Within the study of a defect in HSE06 (with r²SCAN+rVV10's lattice and size correction), a N_{O} center in monoclinic O₅SnZr₂ [C2/c] is found to have a HSE06 defect acceptor level above the VBM of 0.43 eV and a depth of the deepest CTL from the closest band edge (HSE06 hybrid functional) of 0.43 eV.
Within the study of a defect in HSE06 (with r²SCAN's lattice and size correction), a V_{N} center in hexagonal MoN₂Zn [P6₃mc] is found to have a HSE06 defect acceptor level above the VBM of 0.26 eV and an energy distance from the anion vacancy's deepest charge transition level to the closer band edge with the HSE06 hybrid functional of 0.21 eV.
Within the study of a defect in HSE06 (with r²SCAN's lattice and size correction), F on S's site in ZnBe2S3 [Fdd2] is found to have a HSE06 defect acceptor level above the VBM of 2.77 eV, a depth of the deepest CTL from the closest band edge (HSE06 hybrid functional) of 1.32 eV and a F donor level below the conduction band minimum (HSE06) of 1.32 eV.
A Hᵢ center in monoclinic AlLaNb₄O₁₄SiSr₃ [P2₁] was studied in a hydrogen-like model (on r²SCAN's band mass) (remark: a hydrogen-like estimate), where its HSE06 defect acceptor level above the VBM equals 0.07 eV and its depth of the deepest CTL from the closest band edge (HSE06 hybrid functional) equals 0.07 eV.
Within the study of a defect in HSE06 (on r²SCAN+rVV10's structures), a F_{O} center in orthorhombic GeHfNa₂O₅ [P2₁2₁2₁] is found to have a HSE06 defect acceptor level above the VBM of 4.15 eV, a depth of the deepest CTL from the closest band edge (HSE06 hybrid functional) of 0.89 eV and a HSE06 donor transition level of the dopant below the conduction-band minimum of 0.89 eV.
Within the study of a defect in HSE06 (with r²SCAN's lattice and size correction), P vacancy in CuIn3P2S2 [P-4m2] is found to have a HSE06 defect acceptor level above the VBM of 0.52 eV, an energy distance from the anion vacancy's deepest charge transition level to the closer band edge with the HSE06 hybrid functional of 0.52 eV and a HSE06 donor ionization energy of 0.56 eV.
Within the study of a defect in HSE06 (with r²SCAN+rVV10's lattice and size correction), a Hᵢ center in monoclinic Nb₄P₂S₂₁ [C2] is found to have a HSE06 defect acceptor level above the VBM of 0.57 eV, a depth of the deepest CTL from the closest band edge (HSE06 hybrid functional) of 0.57 eV, an E_C − E_D of interstitial hydrogen (HSE06) of 1.68 eV and a HSE06 formation energy of H_i⁺ at the VBM (H₂ gas reference) of 0.68 eV.
Within the study of a defect in HSE06 (with r²SCAN+rVV10's lattice and size correction), a Ga_{Zn} center in monoclinic zinc azide (Zn(N₃)₂) [P2₁/c] is found to have a HSE06 defect acceptor level above the VBM of 3.39 eV, a depth of the deepest CTL from the closest band edge (HSE06 hybrid functional) of 1.58 eV and a HSE06 donor transition level of the dopant below the conduction-band minimum of 1.58 eV.